Calculated properties

According to a mean-field microkinetic model on rev-vdW-DF2 (worse than guessing on published processes), thermal ALD of TiSi2 on Si/Ti-terminated C54-TiSi2(131) (axes a < b < c) from TiBr4, then SiH4 (doses: 10 Pa for 2 s then 100 Pa for 10 s, with 5 s purges) (remark: this model missed its lab check; some by-products' volatility is assumed; saturation is unsure, as dense layers rebuild the surface; by-products leave only because the model's crowding weakens their binding; self-limited growth) has a net growth per cycle (GPC) of Si at 400 °C of 0.56 atoms/nm² and a net growth per cycle (GPC) of Ti at 400 °C of 0.28 atoms/nm².